compound & symmetry & case & theory & typical spacing from one iridium atom to the closest other iridium atom [angstrom] & typical separation of Ir from its nearest Mo neighbour [angstrom] & typical spacing from one molybdenum atom to the closest other molybdenum atom [angstrom] \\
\hline
Mo & Im$\bar{3}$m & randomly placed Ir atoms on Mo sites, c = 12.0/100 per lattice site & DFT-PBEsol & 2.82 & 2.66 & 2.64 \\